Computed values

Task: estimate the one-shot HSE06 on r2SCAN+rVV10 orbitals and geometries result for an unsupported (001) nanosheet comprising 6 cationic layers of orthorhombic Pca21-Hf0.5Zr0.5O2 (polar axis c, Hf and Zr in alternate planes, with 1 × (O replaced by N on the positive face and H⁺ added on the negative face) per 26 Å² cell) (remark: not checked against measurements).
Answer: γ_surf (mean of both faces, relative to the crystal and free NH3 and H2O at 0 K) 2.25 J/m^2, energy with respect to the bulk monoclinic (P21/c) phase and isolated NH3 and H2O molecules at 0 K 685.9 meV per cation and ΔE_bulk of the parent phase relative to the m-phase (P21/c) 66.7 meV per cation

Q: What does PBEsol on r2SCAN+rVV10 geometries give for an unsupported (010) nanosheet comprising 6 cationic layers of orthorhombic Pca21-ZrO2 (polar axis c, 1×2 cell, bare) (remark: not checked against measurements)?
A: The γ_surf (mean of both faces) is 1.70 J/m^2, the energy with respect to the bulk monoclinic (P21/c) phase is 525.2 meV per cation, the ΔE_bulk of the parent phase relative to the m-phase (P21/c) is 52.3 meV per cation and the absolute difference in E_vac between the top and bottom surfaces is 0.66 eV.

Q: What does one-shot HSE06 on r2SCAN+rVV10 orbitals and geometries give for an unsupported (110) nanosheet comprising 8 cationic layers of orthorhombic Pca21-HfO2 (polar axis c, with 3 × (O replaced by NH) on each face per 36 Å² cell) (remark: not checked against measurements)?
A: The γ_surf (mean of both faces, relative to the crystal and free NH3 and H2O at 0 K) is 2.94 J/m^2, the energy with respect to the bulk monoclinic (P21/c) phase and isolated NH3 and H2O molecules at 0 K is 910.1 meV per cation, the ΔE_bulk of the parent phase relative to the m-phase (P21/c) is 71.9 meV per cation and the reaction energy relative to the bare film per O replaced by NH, with NH3 consumed and H2O released (negative if favorable) is 0.966 eV.